First-principles data

Ge [Fd-3m], Mn on Ge's site at the 90° Shockley partial, Burgers vector 1/6⟨112⟩, line along ⟨110⟩, glide plane (111), core structure: glide set, with the double-period reconstruction, one defect per 16.1 Å of line / dielectric-dependent r²SCAN hybrid on r²SCAN geometries (remark: the same calculation in r2SCAN missed its lab check in Si; an electronic state is unsure) / defect–dislocation binding energy at midgap E_F, q = -1 at the core and q = -2 in the bulk, positive for attraction: 1.07 eV
GaP [F-43m], Si on P's site at the Ga core of the perfect 60° dislocation, Burgers vector 1/2⟨110⟩, line along ⟨110⟩, glide plane (111), core structure: glide set, with a 5/7 ring and a single period, one defect per 15.4 Å of line / r2SCAN (remark: this method missed its lab check in Si; includes the potential of a charged line, which depends on the cell) / defect–dislocation interaction energy at defect charge q = -1, with attraction counted as positive: 0.74 eV
SiC [P63mc], chromium replacing silicon at the carbon-core 30° Shockley partial basal dislocation, 4H polytype, Burgers vector 1/3⟨1-100⟩, line along ⟨11-20⟩, glide plane (0001), core structure: glide set, with its core atoms paired along the line, one defect per 12.3 Å of line / HSE06 on r²SCAN geometries (remark: the same calculation in r2SCAN missed its lab check in Si) / defect–dislocation binding energy at midgap E_F, q = -1 at the core and q = 0 in the bulk, positive for attraction: 0.57 eV / defect–dislocation interaction energy at defect charge q = 0, with attraction counted as positive: 0.49 eV / defect–dislocation interaction energy at defect charge q = -1, with attraction counted as positive: 1.36 eV
Si [Fd-3m], Se on Si's site at the 30° Shockley partial, Burgers vector 1/6⟨112⟩, line along ⟨110⟩, glide plane (111), core structure: glide set, with its core atoms paired along the line, one defect per 15.4 Å of line / HSE06 on r²SCAN geometries (remark: the same calculation in r2SCAN missed its lab check) / E_b to the dislocation (E_b > 0 attractive), E_F − E_VBM = 0.16 eV: 0.24 eV / E_b to the dislocation (E_b > 0 attractive), E_F − E_VBM = 1.11 eV: 1.08 eV
InP [F-43m], Fe_In at the In core of the 90° Shockley partial dislocation, Burgers vector 1/6⟨112⟩, line along ⟨110⟩, glide plane (111), core structure: glide set, with the double-period reconstruction, one defect per 16.7 Å of line / HSE06 on r²SCAN geometries (remark: the same calculation in r2SCAN missed its lab check in Si; includes the potential of a charged line, which depends on the cell) / defect–dislocation binding energy (>0 attractive), Fermi level 64% up the band gap, core charge +1, bulk charge -1: 0.62 eV / defect–dislocation interaction energy at defect charge q = -1, with attraction counted as positive: -0.12 eV
ZnSe [F-43m], V_Zn at the Se core of the 30° Shockley partial dislocation, 1/6⟨112⟩ Burgers vector, ⟨110⟩ line direction, (111) glide plane, lowest-energy core among those tried, defects 16.0 Å apart along the line / r2SCAN (remark: this method missed its lab check in Si; the core shifts or is rebuilt, so it depends on the defects' spacing) / E_b to the dislocation (E_b > 0 attractive), E_F − E_VBM = 0.59 eV: 1.18 eV / E_b to the dislocation (E_b > 0 attractive), E_F − E_VBM = 1.77 eV: -0.36 eV
AlSb [F-43m], Sb vacancy at the Al core of the 30° Shockley partial, Burgers vector 1/6⟨112⟩, line along ⟨110⟩, glide plane (111), core structure: glide set, with its core atoms paired along the line, one defect per 17.5 Å of line / HSE06 on r²SCAN geometries (remark: the same calculation in r2SCAN missed its lab check in Si; includes the potential of a charged line, which depends on the cell) / E_b to the dislocation (E_b > 0 attractive), E_F − E_VBM = 0.28 eV: 1.03 eV / E_b to the dislocation (E_b > 0 attractive), E_F − E_VBM = 1.35 eV: 0.66 eV
C [Fd-3m], O_C at a Lomer edge dislocation, Burgers vector 1/2⟨110⟩, line along ⟨110⟩, glide plane (001), core structure: 5/7 ring, one defect per 10.1 Å of line / r2SCAN (remark: this method missed its lab check in Si; the crystal between the cell's cores is strongly sheared) / E_b to the dislocation (E_b > 0 attractive), E_F − E_VBM = 0.05 eV: 3.11 eV / E_b to the dislocation (E_b > 0 attractive), E_F − E_VBM = 3.5 eV: 5.08 eV
AlN [P63mc], O_i at the core of the mixed threading dislocation with b = 1/3⟨11-23⟩, 1/3⟨11-23⟩(1-100) slip system, dislocation line along [0001], lowest-energy core configuration found, 1 defect per 10.0 Å of dislocation length / HSE06 on r²SCAN geometries (remark: the same calculation in r2SCAN missed its lab check in Si; may not be converged with the cell's size) / E_b to the dislocation (E_b > 0 attractive), E_F − E_VBM = 1.35 eV: 4.52 eV / E_b to the dislocation (E_b > 0 attractive), E_F − E_VBM = 4.15 eV: 5.57 eV
Ta [Im-3m], Hf on Ta's site at the 1/2⟨111⟩ screw dislocation, Burgers vector 1/2⟨111⟩, line along ⟨111⟩, one defect per 8.5 Å of line / r²SCAN on PBEsol geometries (remark: this method missed its lab check) / defect–dislocation interaction energy, with attraction counted as positive: 0.17 eV
AlAs [F-43m], B_Al at the Al core of the 90° Shockley partial dislocation, Burgers vector 1/6⟨112⟩, line along ⟨110⟩, glide plane (111), core structure: glide set, with the double-period reconstruction, one defect per 16.1 Å of line / HSE06 on r²SCAN geometries (remark: the same calculation in r2SCAN missed its lab check in Si) / E_b to the dislocation (E_b > 0 attractive), E_F − E_VBM = 0.94 eV: 0.71 eV / E_b to the dislocation (E_b > 0 attractive), E_F − E_VBM = 1.68 eV: 0.59 eV
GaAs [F-43m], titanium on the gallium sublattice at the As-core 90° Shockley partial dislocation, Burgers vector 1/6⟨112⟩, line along ⟨110⟩, glide plane (111), core structure: glide set, with the double-period reconstruction, one defect per 16.0 Å of line / HSE06 on r²SCAN geometries (remark: the same calculation in r2SCAN missed its lab check in Si; includes the potential of a charged line, which depends on the cell) / E_b to the dislocation (E_b > 0 attractive), E_F − E_VBM = 0.25 eV: 0.40 eV / E_b to the dislocation (E_b > 0 attractive), E_F − E_VBM = 1.11 eV: 1.55 eV
GaSb [F-43m], phosphorus on the antimony sublattice at the Ga-core 30° Shockley partial dislocation, Burgers vector 1/6⟨112⟩, line along ⟨110⟩, glide plane (111), core structure: glide set, with its core atoms paired along the line, one defect per 17.3 Å of line / r2SCAN (remark: this method missed its lab check in Si) / defect–dislocation interaction energy at defect charge q = 0, with attraction counted as positive: 0.20 eV
CdTe [F-43m], nitrogen on the tellurium sublattice at the Cd-core 30° Shockley partial dislocation, Burgers vector 1/6⟨112⟩, line along ⟨110⟩, glide plane (111), core structure: glide set, unreconstructed, one defect per 18.5 Å of line / r2SCAN (remark: this method missed its lab check in Si; includes the potential of a charged line, which depends on the cell) / E_b to the dislocation (E_b > 0 attractive), E_F − E_VBM = 0.36 eV: 0.69 eV / E_b to the dislocation (E_b > 0 attractive), E_F − E_VBM = 1.12 eV: 0.69 eV
BAs [F-43m], Cd_B at the B core of the 90° Shockley partial dislocation, Burgers vector 1/6⟨112⟩, line along ⟨110⟩, glide plane (111), core structure: glide set, with the double-period reconstruction, one defect per 13.5 Å of line / dielectric-dependent r²SCAN hybrid on r²SCAN geometries (remark: the same calculation in r2SCAN missed its lab check in Si) / defect–dislocation binding energy at midgap E_F, q = 0 at the core and q = -1 in the bulk, positive for attraction: 1.23 eV
ZnTe [F-43m], Na_i at the 30° Zn-core Shockley partial, Burgers vector 1/6⟨112⟩, line along ⟨110⟩, glide plane (111), core structure: glide set, unreconstructed, one defect per 17.3 Å of line / HSE06 on r²SCAN geometries (remark: the same calculation in r2SCAN missed its lab check in Si; the core shifts or is rebuilt, so it depends on the defects' spacing; includes the potential of a charged line, which depends on the cell) / E_b to the dislocation (E_b > 0 attractive), E_F − E_VBM = 0.5 eV: -0.08 eV / E_b to the dislocation (E_b > 0 attractive), E_F − E_VBM = 1.39 eV: 0.71 eV